{"formula": "Pt2Co4Ba", "sg": "P42/mnm", "xc": "r2SCAN meta-GGA", "mass per unit volume [g/cm^3]": 10.58, "energy relative to the most stable decomposition products [meV per atom]": 280, "cohesive energy [eV/atom]": 4.71, "total DOS at the Fermi energy [per eV per atom]": 0.48}
{"formula": "NbSi", "sg": "Cmcm", "xc": "r2SCAN meta-GGA", "mass per unit volume [g/cm^3]": 6.55, "energy relative to the most stable decomposition products [meV per atom]": 40, "cohesive energy [eV/atom]": 6.15, "total DOS at the Fermi energy [per eV per atom]": 0.51}
{"formula": "MoVS4F", "sg": "P-1", "xc": "r2SCAN+rVV10", "mass per unit volume [g/cm^3]": 4.04, "energy relative to the most stable decomposition products [meV per atom]": 89, "cohesive energy [eV/atom]": 4.72, "total DOS at the Fermi energy [per eV per atom]": 0.27}
{"formula": "SnSc2Ge", "sg": "C2/m", "xc": "r2SCAN meta-GGA", "mass per unit volume [g/cm^3]": 5.62, "energy relative to the most stable decomposition products [meV per atom]": 84, "cohesive energy [eV/atom]": 4.51, "total DOS at the Fermi energy [per eV per atom]": 0.28}
{"formula": "SnCrSrAs2", "sg": "Cmcm", "xc": "r2SCAN meta-GGA", "mass per unit volume [g/cm^3]": 5.34, "energy relative to the most stable decomposition products [meV per atom]": 111, "cohesive energy [eV/atom]": 3.44, "total DOS at the Fermi energy [per eV per atom]": 0.40}
{"formula": "InMg", "sg": "P4/mmm", "case": "treated as non-magnetic", "xc": "r2SCAN meta-GGA", "mass per unit volume [g/cm^3]": 5.09, "cohesive energy [eV/atom]": 2.19, "total DOS at the Fermi energy [per eV per atom]": 0.355}
{"formula": "V2SrO4", "sg": "I41/amd", "xc": "r2SCAN+U", "mass per unit volume [g/cm^3]": 4.71, "energy relative to the most stable decomposition products [meV per atom]": 111}
{"formula": "CuCo2Ge3", "sg": "C2/m", "xc": "r2SCAN meta-GGA", "mass per unit volume [g/cm^3]": 8.19, "energy relative to the most stable decomposition products [meV per atom]": 96, "cohesive energy [eV/atom]": 4.14, "total DOS at the Fermi energy [per eV per atom]": 0.39}
{"formula": "Ru2Zn2O5", "sg": "P1", "xc": "r2SCAN meta-GGA", "mass per unit volume [g/cm^3]": 6.71, "energy relative to the most stable decomposition products [meV per atom]": 114, "cohesive energy [eV/atom]": 4.51, "total DOS at the Fermi energy [per eV per atom]": 0.22}
{"formula": "HfVOsAl", "sg": "F-43m", "xc": "r2SCAN meta-GGA", "mass per unit volume [g/cm^3]": 11.75, "energy relative to the most stable decomposition products [meV per atom]": 114, "cohesive energy [eV/atom]": 6.16, "total DOS at the Fermi energy [per eV per atom]": 0.85}
{"formula": "SnSc4O", "sg": "C2/c", "xc": "r2SCAN meta-GGA", "mass per unit volume [g/cm^3]": 4.49, "energy relative to the most stable decomposition products [meV per atom]": 111, "cohesive energy [eV/atom]": 4.99, "total DOS at the Fermi energy [per eV per atom]": 0.38}
{"formula": "Zn2Mg3O5", "sg": "Cmcm", "xc": "r2SCAN meta-GGA", "mass per unit volume [g/cm^3]": 4.97, "energy relative to the most stable decomposition products [meV per atom]": 37, "cohesive energy [eV/atom]": 4.63}
{"formula": "tetradymite-type Bi2Te2Se", "sg": "R-3m", "lab value": "density = 8.08 g/cm³ (kawazulite, calculated from X-ray cell)", "xc": "r2SCAN+rVV10", "mass per unit volume [g/cm^3]": 7.56, "energy relative to the most stable decomposition products [meV per atom]": -12, "cohesive energy [eV/atom]": 2.91}
{"formula": "Ni3BaSe4", "sg": "P-1", "xc": "r2SCAN meta-GGA", "mass per unit volume [g/cm^3]": 6.02, "energy relative to the most stable decomposition products [meV per atom]": 38, "cohesive energy [eV/atom]": 4.08}
{"formula": "ZrErSbO5", "sg": "P2/c", "xc": "r2SCAN meta-GGA", "mass per unit volume [g/cm^3]": 6.79, "energy relative to the most stable decomposition products [meV per atom]": 27}
{"formula": "scandium(III) selenide", "sg": "C2/m", "lab value": "Sc2Se3 (Fddd): cohesive energy = 4.91 eV per atom (heats of formation); Sc2Se3 (Sc2S3 type, orthorhombic, Fddd): density = 4.55 g/cm³ (298 K)", "xc": "r2SCAN+rVV10", "mass per unit volume [g/cm^3]": 4.57, "cohesive energy [eV/atom]": 5.28}